PbBi2ThSi3O12 (P213) by r2SCAN meta-GGA → G-modulus 48 GPa, Young's modulus E 115 GPa